Simulation summary

m-hafnium dioxide, La<sub>Hf</sub>, charge +2, spin 3/2, about C1 symmetry, nucleus: O with 3 Hf at 2.09 to 2.24 Å and 1 O at 2.31 Å, 5.25 Å from the atom with the most spin by r2SCAN on HSE06 geometries (remark: a lower, rearranged state exists) -> ¹⁷O C<sub>Q</sub> -6.20 MHz, atomic spin population (Voronoi partitioning) 0.395 electrons
α-quartz silicon(IV) oxide, O<sub>i</sub>-P<sub>Si</sub>, charge 0, spin 1/2, about C2 symmetry, nucleus: O with 1 P at 1.57 Å, part of the defect and with the most spin by r2SCAN on HSE06 geometries -> ¹⁷O C<sub>Q</sub> -9.59 MHz, atomic spin population (Voronoi partitioning) 0.759 electrons